Computed values

GdNiSn4Ge2 (R-3m) / r²SCAN / average DOS within approximately ±0.2 eV of the Fermi level 0.310 states/eV per atom / spin polarization near the Fermi level 1.44 % / largest atomic spin magnetic moment 6.827 μ_B
Rb2Cu2STe (Amm2, #38) / HSE / enthalpy of formation -0.79 eV atom⁻¹
NaEuAg2Cu2Ge4 (C222, #21) / r²SCAN / computed bandgap energy 0.00 eV
CaSnO3 (R-3), +2.25% shear strain between [1-100] and [11-20] / r2SCAN+rVV10 / median optical transition energy 9.612 eV / energy relative to the unstrained structure 1.322 meV atom⁻¹ / shear stress τ 1.427 GPa
Mo3Si2 (P4/mbm, #127) / r²SCAN / atomic volume 14.2 A^3/atom
MnFeHfSi2 (I-4m2, #119) / GGA-PBEsol / incompressibility 191 GPa
C2H6Cl5SeTa (Cmc21), at 0.5 GPa / rVV10 / atomic volume 16.4 A^3/atom
C5FeSe5 (C2/c, #15) / rVV10 / computed direct band gap 1.544 eV